Calculated properties

Q: What does r2SCAN give for the Vac_Si (q = 0) defect (4-fold site) in monoclinic YPtSi2 (yttrium platinum silicide) (P2_1/m) (32-atom cell, from the pure elements)?
A: The defect formation energy is 1.37 eV.

Q: What does r²SCAN+D4 give for the Vac_Ga (q = 0) defect (site 2 of 3) in monoclinic As1 Ga5 In1 Sb5 (P2) (24-atom cell, from the pure elements) (remark: doubtful: the k-mesh, or the interpolation on it, may be too coarse)?
A: The defect formation energy is 2.22 eV.

Task: estimate the HSE06 result for the Vac_As (q = 0) defect in rhombohedral As1 Cs4 I1 (R-3m) (24-atom cell, from the pure elements) (remark: doubtful: it includes the strain energy of another functional's geometry).
Answer: defect formation energy 2.03 eV

Task: estimate the HSE06 result for a neutral O vacancy (5-fold site) in Sr2ScRuO6 (C2/m) (30-atom cell, from the pure elements) (remark: not the ground state; doubtful: it includes the strain energy of another functional's geometry).
Answer: defect formation energy 3.71 eV

Q: What does PBEsol give for the P_As (q = 0) defect in monoclinic ordered AlP0.8As0.2 (Cm) (50-atom cell, from the pure elements)?
A: The defect formation energy is -0.30 eV.

Q: What does PET-OMat-S (machine-learned potential) give for a neutral Ru-on-Co antisite in MgRuCoSi (F-43m) (32-atom cell, from the pure elements)?
A: The defect formation energy is 0.09 eV.

Q: What does LAK give for the Vac_Nb (q = 0) defect in tetragonal intermetallic ScNbPd6 (P4/mmm) (32-atom cell, from the pure elements) (remark: doubtful: it includes the strain energy of another functional's geometry)?
A: The defect formation energy is 0.50 eV.

Q: What does AM05 give for the Vac_Se (q = 0) defect (site 1 of 3) in monoclinic ordered CdS0.4Se0.6 (Cm) (30-atom cell, from the pure elements) (remark: doubtful: it includes the strain energy of another functional's geometry)?
A: The defect formation energy is 2.83 eV.